According to r²SCAN, substitutional Hf on the In site (Hf_{In}) in B2 PdIn (1 out of 16) has a substitutional energy of -0.51 eV.
According to GGA-PBEsol, Sc₄Co₂Au (R3̄m) has a density of electronic states g(E) within roughly 0.2 eV on either side of the Fermi level of 0.549 states/eV per atom, a Voigt–Reuss–Hill shear modulus of 38.31 GPa, a Young's modulus (Voigt–Reuss–Hill average) of 102.3 GPa, a C11 of 149.1 GPa, a C12 of 86.23 GPa and a C13 of 78.23 GPa.
According to r²SCAN+SOC, the Pd₃InSn₂(100) surface (Cmcm) (12.2 Å thick film) has a WF of 4.53 eV.
According to optPBE-vdW, the ZrPtGe(112̄0) surface (P6₃mc) (4.3 Å thick film) has a WF of 4.61 eV.
According to r²SCAN, substitutional Pd on the Ag site (Pd_{Ag}) in Ca₂Ag₂Al₃ (C2/m) (1 out of 12) has a density of electronic states g(E) within roughly 0.4 eV on either side of the Fermi level of 0.448 states/eV per atom.
According to PBEsol+DMFT, substitutional Ir on the Al site (Ir_{Al}) (next to 9 Al and 3 Mn) in rhombohedral Mn₅Al₈ (1 out of 16) has a highest long-lived on-site d-electron moment in the paramagnetic (PM) phase of 2.900 μB and a max. instantaneous d moment of 3.215 μB.
At the GGA-PBEsol level, neutral interstitial H (Hᵢ) in Pt₉NiSi₅ (I4̄m2) (30-site supercell) shows a density of electronic states g(E) within roughly 0.4 eV on either side of the Fermi level of 0.315 states/eV per atom.
At the vdW-DF-cx level, Rh₂Co₃Ni (P3m1) (remark: doubtful: it includes the strain energy of another functional's geometry) shows an E_form of 0.07 eV/atom.
At the r²SCAN level, a neutral vacant C site (Va_{C}) (next to 2 Hf and 4 Nb) in HfNb₅C₄ (P1̄) (30-site supercell) shows an average outward displacement of the defect's nearest neighbors of 0.056 angstrom and a largest atomic shift in the host crystal of 0.120 angstrom.
According to HSE06, substitutional Al on the As site (Al_{As}) in a sheet of SnAsTe₃ (1 out of 7) has a substitutional energy of -1.44 eV.
At the HSE06 level, the SrTa₂O₆(112̄0) surface (P3̄1m) (10.6 Å thick film) shows a theoretical band gap E_g of 5.88 eV. As measured, bulk SrTa2O6 (orthorhombic, Pnma) has a band gap of 4.4 eV.
According to HSE06, MgSc5Zn4 (P4/mmm) (remark: doubtful: it includes the strain energy of another functional's geometry) has an E_form of -0.33 eV/atom.
According to r²SCAN, SrMgGaGe₂ (I4̄m2) (remark: doubtful: it includes the strain energy of another functional's geometry) has an E_form of -0.44 eV/atom.
At the GGA-PBEsol level, the (100) surface of CeRh2B2C (I4/mmm) (5.7 Å film) shows a WF of 4.13 eV.
At the HSE06 level, a neutral vacant Sb site (Va_{Sb}) (site 2 of 5) in Ga₂Al₄AsSb₅ (P3m1) (36-atom cell, μ_i = μ_i(pure element)) (remark: doubtful: it includes the strain energy of another functional's geometry) shows a defect formation energy of 3.86 eV.
At the PBEsol+DMFT level, the FeCo₆Ni₅(001) surface (Immm) (5.2 Å thick film) shows a theoretical band gap E_g of 0.00 eV.
According to GGA-PBEsol, the AgBi₂S₃Cl(010) surface (P2₁/m) (9.9 Å thick film) has an electron affinity of 4.11 eV.
At the AM05 level, Rh₂Pt₃ (I4/mmm) (remark: doubtful: it includes the strain energy of another functional's geometry) shows an E_form of 0.00 eV/atom.
At the SevenNet-0 (machine-learned potential) level, Sc₂Cu₂Sn (Cmmm) shows a Voigt–Reuss–Hill shear modulus of 25.44 GPa, a Young's modulus (Voigt–Reuss–Hill average) of 69.87 GPa, a Poisson's ratio ν_H in the Hill approximation of 0.373, a longitudinal sound velocity v_l (polycrystalline) of 4.561 km s⁻¹, a transverse sound velocity v_t of the polycrystalline aggregate of 2.052 km s⁻¹ and a Debye temperature (elastic) of 260.7 K.
At the SevenNet-l3i5 (machine-learned potential) level, Pt substituting for Pd in TiPdSi (Pnma) (1 in 8) shows a substitutional energy of -0.48 eV.
At the HSE06 level, the SrAuSbTe₃(010) surface (P2₁/m) (11.0 Å thick film) shows an ionization energy of 4.96 eV.
According to PET-MAD-S 1.6 (machine-learned potential), the WPd₁₂(001) surface (Im3̄) (3.7 Å thick film) has a surface formation energy of 1.97 J/m^2.
At the HSE03 level, the (11-20) surface of Cs5CuSb2 (R-3m) (15.9 Å film) shows an ionization energy of 2.16 eV.
At the GGA-PBEsol level, In₅Ga₃P₄As₄ (Cm) shows an E_form of -0.23 eV/atom.
At the MS2 level, a neutral vacant N site (Va_{N}) (next to 5 Ti and 1 V) in ZrTi₆VN₄ (Amm2) (24-atom cell, μ_i = μ_i(pure element)) (remark: doubtful: it includes the strain energy of another functional's geometry) shows a defect formation energy of 4.30 eV.
According to GGA-PBEsol, a neutral Ga antisite on the Ca site (Ga_{Ca}) in Ca₂Rh₃NiGa₄ (P4̄m2) (30-atom cell, μ_i = μ_i(pure element)) has a defect formation energy of 1.85 eV.
At the PET-OMAD-S (machine-learned potential) level, In8GaSn6 (R-3) shows a bulk modulus K of 44 GPa.
According to r²SCAN+rVV10, a neutral vacant Se site (Va_{Se}) (next to 2 Sn and 1 Ti) in a sheet of TiSnS₃Se (36-site supercell) (remark: doubtful) has an electron affinity of 5.46 eV.
According to PET-MAD-S 1.6 (machine-learned potential), the (100) surface of Ti2Nb5Mo (I4/mmm) (6.8 Å film) has a surface formation energy of 2.23 J/m^2.
At the r²SCAN+rVV10 level, BaOsCoO₆ (P312) shows a largest on-site spin moment of 0.533 μB.
According to r²SCAN, Sr₂PbSnO (P4/mmm) has an E_form of -1.33 eV/atom.
At the PET-MAD-S 1.6 (machine-learned potential) level, the (100) surface of CaCu2GeSe4 (I-42m) (12.2 Å film) shows a surface formation energy of 0.65 J/m^2.